When Si_In near the a-Al2O3/a-In3GaZn2O8 interface (depth in a-In3GaZn2O8 = 2.3 Å, relative to interface 1) is calculated with hybrid DFT (HSE06) (remark: one site in one model; shallow levels aren't counted), the charge state stable throughout the band gap of amorphous In3GaZn2O8 is 1 e.